Q: What does DFT (r2SCAN) give for a (10$\bar{1}$0) slab of SrPd$_{2}$Al [R$\bar{3}$m, no. 166] (10.0 Å slab)?
A: The average nearest-neighbor distance ⟨d$_{NN}$⟩ is 2.665 Å, the slab thickness between the outermost nuclei is 8.614 Å and the min. internuclear distance is 2.421 Å.

Task: estimate the hybrid DFT (HSE06) result for a (11$\bar{2}$0) slab of MgVN$_{2}$ [R$\bar{3}$m, no. 166] (8.7 Å slab) (remark: doubtful: it includes the strain energy of another functional's geometry).
Answer: E$_{surf}$ 2.1 J m-2

Q: What does hybrid DFT (HSE06) give for a (11$\bar{2}$0) slab of Hf$_{4}$SbAsP$_{2}$ [P$\bar{6}$m2, no. 187] (9.3 Å slab)?
A: The WF is 4.0 eV.

Task: estimate the DFT (r2SCAN) result for Sc8S4AsSe7 [C2] (close pair).
Answer: lattice parameter along the a axis 16.64 Å, lattice parameter b 11.64 Å, lattice constant c 12.32 Å and shortest As–As distance 2.541 Å

Q: What does DFT (r2SCAN) give for a neutral Cu vacancy in MgCu2In [P63/mmc] (32-atom cell, from the pure elements)?
A: The formation energy E$_{f}$ is 0.6 eV.

Task: estimate the BEEF-vdW result for Zr12AlGaO2 [R-3].
Answer: average volume per atom 20 Å3/atom

Task: estimate the PET-MAD-S 1.6+D3(BJ) (machine-learned potential) result for NaAuI$_{3}$ [C2/m, no. 12].
Answer: E$_{form}$ -0.8 eV per atom

Q: What does DFT-PBEsol give for a (10$\bar{1}$0) slab of Pt$_{3}$Bi$_{4}$Te$_{2}$ [P31m, no. 157] (6.1 Å slab)?
A: The WF is 4.6 eV.

Q: What does hybrid DFT (HSE06) give for LiInTe$_{2}$ [Pnnm, no. 58]?
A: The average volume per atom is 27 Å3/atom.

Task: estimate the DFT-PBEsol result for a film with its surfaces parallel to the (10$\bar{1}$0) planes of Fe$_{3}$Sn (~9 Å thick, outermost Sn replaced by Ge).
Answer: net spin moment 1.7 μ_B/atom

Q: What does DFT (r2SCAN) give for the (111) surface of Cr [Pm-3n] (6.8 Å film)?
A: The density of states within about 0.2 eV of the Fermi energy is 1.035 states/eV per atom.

Task: estimate the PBEsol+DMFT result for Mo7CrN8 [P3m1].
Answer: highest long-lived on-site d-electron moment in the paramagnetic (PM) phase 0.438 Bohr magnetons and largest instantaneous d-shell magnetic moment 1.910 Bohr magnetons